* ZrO2 (P42/nmc), at 2 GPa: r2SCAN computed smallest direct gap 4.680 eV; vs measured: ZrO2 (tetragonal, P42/nmc): smallest direct gap = 5.87 eV (film, nanostructure, 5 nm layers in Al2O3 nanolaminate, Al2O3 absorption subtracted, optical transmission and reflection)
* BaSrHfTiO6 (F-43m), -1.5% biaxial strain in the (001) plane: GW (G0W0 from PBE) computed smallest direct gap 4.055 eV
* Pt₄Se₁₀Sn, nanosheet, +3% biaxial strain in its plane: PBEsol computed smallest direct gap 1.125 eV
* AlB3N4 (Pmm2): B3PW91 computed smallest direct gap 4.707 eV